## InAs at −1.5% strain
golden rule on k·p from HSE with spin-orbit coupling, exact exchange interpolated by composition results
radiative recombination coefficient B: 0.674 10⁻¹⁰ cm³/s

## +1.6%-strained GaSb
golden rule on k·p from HSE with spin-orbit coupling, exact exchange interpolated by composition results
radiative recombination coefficient B: 2.38 10⁻¹⁰ cm³/s

## −2%-strained GaInSb$_{2}$
VASP (HSE06, coarse mesh) results
radiative recombination coefficient B: 1.44 10⁻¹⁰ cm³/s
log10(direct Auger coefficient C$_{n}$): -27.13 cm⁶/s
height of the lowest side valley (X or L): 0.231 eV

## +1.2%-strained Ga$_{3}$InAs$_{4}$
VASP (mBJ) results
radiative recombination coefficient B: 0.580 10⁻¹⁰ cm³/s
log10(direct Auger coefficient C$_{n}$): -30.38 cm⁶/s
height of the lowest side valley (X or L): 0.477 eV

## GaIn3As3P at +2% strain
VASP (HSE06, coarse mesh) results
radiative recombination coefficient B: 0.784 10⁻¹⁰ cm³/s
log10(direct Auger coefficient C$_{n}$): -28.72 cm⁶/s
height of the lowest side valley (X or L): 0.573 eV

## +1.6%-strained AlIn$_{3}$Sb$_{4}$
golden rule on k·p from HSE with spin-orbit coupling, exact exchange interpolated by composition results
radiative recombination coefficient B: 1.41 10⁻¹⁰ cm³/s

## −0.8%-strained GaIn$_{3}$Sb$_{4}$
VASP (HSE06, coarse mesh) results
radiative recombination coefficient B: 0.554 10⁻¹⁰ cm³/s
log10(direct Auger coefficient C$_{p}$): -26.32 cm⁶/s
height of the lowest side valley (X or L): 0.238 eV

## InSb at −0.4% strain
golden rule on k·p from HSE with spin-orbit coupling, exact exchange interpolated by composition results
radiative recombination coefficient B: 0.456 10⁻¹⁰ cm³/s

## −1.15%-strained GaIn$_{3}$As$_{4}$
golden rule on k·p from HSE with spin-orbit coupling, exact exchange interpolated by composition results
radiative recombination coefficient B: 0.704 10⁻¹⁰ cm³/s

## AlGa2InSb4 at +2% strain
golden rule on k·p from HSE with spin-orbit coupling, exact exchange interpolated by composition results
radiative recombination coefficient B: 1.12 10⁻¹⁰ cm³/s

## −1.2%-strained Ga$_{3}$InSb$_{4}$
VASP (HSE06, coarse mesh) results
radiative recombination coefficient B: 0.845 10⁻¹⁰ cm³/s
log10(direct Auger coefficient C$_{n}$): -28.20 cm⁶/s
log10(direct Auger coefficient C$_{p}$): -27.17 cm⁶/s
height of the lowest side valley (X or L): 0.287 eV

## In2AsP at −2% strain
VASP (mBJ) results
radiative recombination coefficient B: 0.516 10⁻¹⁰ cm³/s
log10(direct Auger coefficient C$_{n}$): -30.32 cm⁶/s
height of the lowest side valley (X or L): 0.751 eV